Task: estimate the ωB97M-V//ωB97X-D3(BJ) result for gaseous PbH4 (name: lead tetrahydride) (remark: not checked against measurements; the ion is at best metastable).
Answer: adiabatic electron affinity -0.15 eV and anion vertical detachment energy 1.34 eV

Q: What does B2GP-PLYP-D3(BJ)//ωB97X-D3(BJ) give for gaseous ZnH(SiMe3) (name: hydrido(trimethylsilyl)zinc) (remark: not checked against measurements; the ion is at best metastable)?
A: The adiabatic electron affinity is -0.20 eV and the anion vertical detachment energy is 0.31 eV.

Q: What does ωB97M-V//ωB97X-D3(BJ) give for gaseous MoCl(NCMe) (name: (acetonitrile)chloromolybdenum) (remark: not checked against measurements; a ground state's spin is unsure; spin-contaminated)?
A: The adiabatic electron affinity is 0.69 eV.

Task: estimate the B2GP-PLYP-D3(BJ)//ωB97X-D3(BJ) result for gaseous AlMe2(NHMe) (name: dimethyl(methylamido)aluminium) (remark: not checked against measurements; the ion is at best metastable).
Answer: adiabatic electron affinity -0.34 eV and anion vertical detachment energy 0.29 eV

Q: What does r²SCAN-D4//ωB97X-D3(BJ) give for gaseous N2O (name: nitrous oxide) (remark: this method's mean absolute error is over its lab check's limit; the ion is at best metastable)?
A: The adiabatic electron affinity is -0.10 eV.

Q: What does PBE0-D3(BJ)//ωB97X-D3(BJ) give for gaseous SbH2(SiMe3) (name: dihydrido(trimethylsilyl)antimony) (remark: not checked against measurements; the ion is at best metastable)?
A: The adiabatic electron affinity is -0.42 eV and the anion vertical detachment energy is 0.94 eV.

Task: estimate the r²SCAN-D4//ωB97X-D3(BJ) result for gaseous Zn(OH)(dmap) (name: (1-dimethylamino-2-propoxo)(hydroxo)zinc) (remark: not checked against measurements; the ion is at best metastable; a dipole-bound anion wouldn't show in this basis).
Answer: adiabatic electron affinity -0.06 eV

Task: estimate the B2GP-PLYP-D3(BJ)//ωB97X-D3(BJ) result for gaseous Ru(PhEt)(C4H6) (name: (butadiene)(ethylbenzene)ruthenium) (remark: not checked against measurements; the ion is at best metastable).
Answer: adiabatic electron affinity -0.72 eV and anion vertical detachment energy 0.08 eV

Task: estimate the PBE0-D3(BJ)//ωB97X-D3(BJ) result for gaseous SnMe(NH2)3 (name: triamido(methyl)tin) (remark: not checked against measurements; the ion is at best metastable).
Answer: adiabatic electron affinity -0.12 eV and anion vertical detachment energy 1.04 eV

Task: estimate the CCSD(T)//ωB97X-D3(BJ) result for gaseous NbF2Cl2 (name: dichlorodifluoroniobium) (remark: not checked against measurements; a ground state's spin is unsure).
Answer: adiabatic electron affinity 1.93 eV and anion vertical detachment energy 2.53 eV

Q: What does r²SCAN-D4//ωB97X-D3(BJ) give for gaseous SnMe3(NC4H8) (name: trimethyl(pyrrolidino)tin) (remark: not checked against measurements; the ion is at best metastable)?
A: The adiabatic electron affinity is -0.23 eV and the anion vertical detachment energy is 1.00 eV.

Task: estimate the PBE0-D3(BJ)//ωB97X-D3(BJ) result for gaseous GaO (name: gallium monoxide) (remark: this method's mean absolute error is over its lab check's limit).
Answer: adiabatic electron affinity 2.39 eV

Q: What does ωB97M-V//ωB97X-D3(BJ) give for gaseous BH(OH2) (name: aquahydridoboron) (remark: not checked against measurements; a structure keeps a stray imaginary mode; the neutral has a lower form; more diffuse functions might bind the anion more)?
A: The adiabatic electron affinity (the anion is in loosely held pieces) is 3.59 eV.

Task: estimate the B2GP-PLYP-D3(BJ)//ωB97X-D3(BJ) result for gaseous GeMe3(OAc) (name: (acetato)trimethylgermane) (remark: not checked against measurements; the ion is at best metastable).
Answer: adiabatic electron affinity (the anion is in loosely held pieces) -0.77 eV and anion vertical detachment energy (the anion is in loosely held pieces) 2.97 eV

Q: What does B2GP-PLYP-D3(BJ)//ωB97X-D3(BJ) give for gaseous SbMe2(NHMe) (name: dimethyl(methylamido)antimony) (remark: not checked against measurements; the ion is at best metastable)?
A: The adiabatic electron affinity is -0.71 eV and the anion vertical detachment energy is 0.49 eV.

Q: What does CCSD(T)//ωB97X-D3(BJ) give for gaseous Mo(C2H4) (name: (ethylene)molybdenum) (remark: not checked against measurements; a ground state's spin is unsure)?
A: The adiabatic electron affinity is 0.62 eV and the anion vertical detachment energy is 0.59 eV.

Task: estimate the CCSD(T)//ωB97X-D3(BJ) result for gaseous AlMe2(OH) (name: hydroxodimethylaluminium) (remark: not checked against measurements; the ion is at best metastable).
Answer: adiabatic electron affinity -0.10 eV and anion vertical detachment energy 0.61 eV

Q: What does r²SCAN-D4//ωB97X-D3(BJ) give for gaseous LiCl (name: lithium chloride) (remark: this method's mean absolute error is over its lab check's limit)?
A: The adiabatic electron affinity is 0.62 eV.

Task: estimate the ωB97M-V//ωB97X-D3(BJ) result for gaseous GeMe2(dmae) (name: (2-dimethylaminoethoxo)dimethylgermanium) (remark: not checked against measurements).
Answer: adiabatic electron affinity 1.54 eV

Task: estimate the ωB97M-V//ωB97X-D3(BJ) result for gaseous WF4(OMe2) (name: (dimethyl ether)tetrafluorotungsten) (remark: not checked against measurements).
Answer: adiabatic electron affinity (the anion is in loosely held pieces) 1.66 eV

Task: estimate the B2GP-PLYP-D3(BJ)//ωB97X-D3(BJ) result for gaseous In(acac) (name: (acetylacetonato)indium) (remark: not checked against measurements; the ion is at best metastable).
Answer: adiabatic electron affinity -0.07 eV and anion vertical detachment energy 0.26 eV

Task: estimate the r²SCAN-D4//ωB97X-D3(BJ) result for gaseous GaHMe2 (name: hydridodimethylgallium) (remark: not checked against measurements; the ion is at best metastable).
Answer: adiabatic electron affinity 0.06 eV and anion vertical detachment energy 0.76 eV

Task: estimate the CCSD(T)//ωB97X-D3(BJ) result for gaseous dmamp (name: 1-dimethylamino-2-methyl-2-propoxyl radical).
Answer: adiabatic electron affinity 2.07 eV

Task: estimate the ωB97M-V//ωB97X-D3(BJ) result for gaseous AlH3(PMe3) (name: trihydrido(trimethylphosphine)aluminium) (remark: not checked against measurements; the ion is at best metastable; a dipole-bound anion wouldn't show in this basis).
Answer: adiabatic electron affinity (the anion is in loosely held pieces) -0.56 eV